Computed values

At the GGA-PBEsol level, V5Se4 (I4/m) shows an incompressibility of 127 GPa.